crystal  space group  case  method  remark  result
rutile GeO2  P4_2/mnm, no. 136  copper interstitial (Cu_i), in the most stable geometry along its diffusion pathway  PBEsol  not checked against measurements  relaxation volume in charge state +2 with the Fermi level at the valence band maximum 15.4 Å^3; relaxation volume at charge +2, Fermi level at the bottom of the conduction band 31.9 Å^3
wurtzite Al0.67Sc0.33N with 16.7% Y on the cation sublattice  -  (0001) film, biaxial strain ε = -2%, one quasi-random cation arrangement in an Al24Sc16Y8N48 cell  PBEsol  not checked against measurements  open-circuit longitudinal sound velocity along the c axis 7.64 km s⁻¹
Si–Ge bond-breaking reaction in the etching of SiGe by aqueous HF2⁻ with NH4⁺, modeled by the SiH2(GeH3)-GeH3 cluster  -  3 extra explicit H2O, [preassociated etchant] = 1 M, associative mechanism  ωB97M-V/C-PCM//B3LYP-D4  this method missed its lab check; the change with temperature is unreliable; rough, as its top isn't a saddle; ωB97M-V's barriers for Ge and SiGe are far above those from measured etch rates  log10 of the per-bond transition state theory rate in s⁻¹ at 80 °C with 1 M preformed etchant complex -2.3
C2H2 adsorbed on bare Ge(100), with buckled dimers (p(2×2))  -  coverage 0.78 per nm², intact  r2SCAN+rVV10  this method missed its lab check  adsorbate binding energy Eb (more negative = stronger binding) -2.05 eV